First-principles data

HSE06 + spin-orbit coupling gives holes in trigonal lanthanum silver zinc arsenide LaAgZnAs2 (P3m1) a S at carrier concentration 1e+18 cm⁻³ and T = 600 K of 455 μV/K, a S at carrier concentration 1e+19 cm⁻³ and T = 600 K of 273 μV/K, a S at carrier concentration 1e+20 cm⁻³ and T = 600 K of 140 μV/K and a S at carrier concentration 1e+21 cm⁻³ and T = 600 K of 70 μV/K.

r²SCAN + spin-orbit coupling gives holes in Lu2O3 (R-3c) a S at carrier concentration 1e+18 cm⁻³ and T = 900 K of 850 μV/K, a S at carrier concentration 1e+19 cm⁻³ and T = 900 K of 652 μV/K, a S at carrier concentration 1e+20 cm⁻³ and T = 900 K of 454 μV/K and a S at carrier concentration 1e+21 cm⁻³ and T = 900 K of 260 μV/K.

r²SCAN gives gamma-CuMoO4 an rms vibrational amplitude of copper along a single axis at T = 0 K of 0.042 Å, an rms vibrational amplitude of molybdenum along a single axis at T = 0 K of 0.034 Å and an rms vibrational amplitude of oxygen along a single axis at T = 0 K of 0.062 Å.

HSE06 predicts that CdZnSeS (R3m) has a high-frequency dielectric constant ε∞ of 5.71, an optical refractive index of 2.39, a birefringence δ of 0.033, a below-gap reflectance of 0.168 and an electronic polarisability of 14.0 Å³ per formula unit.